DFT results

Formula, System, Functional, Bond length from Co to the ligand's ring N [Å], Shortest bond length from Co to water [Å], Longest bond length from Co to water [Å]
aqueous [Co(CH2N5)(H2O)5]⁺, "octahedral, quartet, ligand bound by 1 ring N; ligand, in any protonation state: 5-aminotetrazolate", B3LYP-D4/C-PCM with no outer waters, 2.071, 2.128, 2.164